First-principles data

compound, symmetry, method, remark, net magnetic moment μ [Bohr magnetons per atom]
Ce3Y4O12, R3, r²SCAN, -, 0.00
LaNiReO6, P21/m, GGA-PBEsol, -, 0.00
CsFeSeS, C2/m, r2SCAN+rVV10, -, 0.00
triclinic Na3Fe6O10, P1, r2SCAN+U, -, 1.11
KNiCl3, P63/mmc, r2SCAN+rVV10, -, 0.00
orthorhombic LaBS3, Pna2_1, HSEsol, -, 0.00
tetragonal AuAlS2, I-42d, r2SCAN+rVV10, -, 0.00
tetragonal ZrTa4C5, I4/m, GGA-PBE, -, 0.00
tetragonal Tl3Bi2O4Cl3, P4/mmm, r2SCAN+rVV10, -, 0.00
tetragonal K5Au4Se8Br, P4/m, r²SCAN, -, 0.00
La2OSeF2, R-3m, HSE, -, 0.00
Pb2HgF6, P31c, GGA-PBEsol, -, 0.00
tetragonal Gd2ZrPt5Se, I4/mmm, r²SCAN, -, 0.00
orthorhombic MgSiAs2 (magnesium silicon arsenide), C222, r²SCAN, -, 0.00
monoclinic IO2 (diiodine tetroxide), P2_1/c, r2SCAN+rVV10, -, 0.00
hexagonal Ca2Rh9B6, P6/mmm, r²SCAN, -, 0.00
KY2CuS4, Cmcm, HSE, -, 0.00
hexagonal TaW3IrC4, P6_3mc, r²SCAN, -, 0.00
Na3LuBr6, P-31c, GGA-PBE, -, 0.00
orthorhombic BaNiSb2, Cccm, GGA-PBE, -, 0.00
CdMnBr4, R-3m, r2SCAN+rVV10, the magnetic order is undecided, 0.00
B1 sodium fluoride, -, r²SCAN, -, 0.00
weberite-type Na2Te2O7, -, r²SCAN, -, 0.00
monoclinic CoNi14In7, C2/m, GGA-PBEsol, -, 0.00